Calculated properties

Within RPBE on r2SCAN geometries, Pd dissolved in moly disilicide in I4/mmm (rich limits from the elemental reference phases or the onset of spontaneous vacancy formation, neglecting secondary compound phases) (remark: the same calculation in r2SCAN missed its lab check; may not be converged with the cell's size; this route is in doubt) is found to have an equilibrium activation energy of diffusion by Mo vacancies, from its most stable site (Mo-rich) of 9.85 eV, an equilibrium activation energy of diffusion by Si vacancies, from its most stable site (Mo-rich) of 2.24 eV, an equilibrium activation energy of diffusion by Mo vacancies, from its most stable site (Si-rich) of 7.74 eV and an equilibrium activation energy of diffusion by Si vacancies, from its most stable site (Si-rich) of 4.27 eV.